First-principles data

a-InGaZnO$_{4}$ (cooling rate 270 K/ps), In atom (bonded to 6 O; 3.95 Å from the defect) at interstitial H (charge -1; as a hydroxyl; nearest metals Ga at 2.5 Å, Ga at 2.6 Å, Zn at 2.6 Å, In at 2.7 Å and Ga at 2.8 Å)
functional: DFT-r2SCAN
remark: not checked against measurements; a learned potential made the glass; it may ionize in a larger cell; metals trap two of the electrons, and in HSE06 such forms are almost never as stable as charge +1; includes a lasting rearrangement of the glass; without the cell's charged background, about 0.2 eV higher per unit of positive charge; with the core hole its sign may differ
initial-state In 1s binding-energy shift (relative to its element's mean in the defect-free film): 0.11 eV
initial-state In 1s binding-energy shift (relative to the same atom without the defect): -0.09 eV